First-principles data

Task: estimate the r²SCAN energies of spin-polarised determinants result for the ClV⁺ center in 3C-SiC with a side Sn atom and a back Ge atom under (+0.3, +2, −2)% strain.
Answer: ΔEST (singlet minus triplet) 0.11 eV

Task: estimate the r²SCAN broken-symmetry total energies result for NV⁻ in diamond with side Si+Si+Si at (+2, +2, 0)% strain, 0.5% ¹³C and 10% ²⁹Si.
Answer: ΔEST (singlet minus triplet) 0.26 eV

Q: What does r²SCAN energies of spin-polarised determinants give for VV (q = 0) with 2 back Sn in the 3C polytype of SiC?
A: The ΔEST (singlet minus triplet) is 0.18 eV.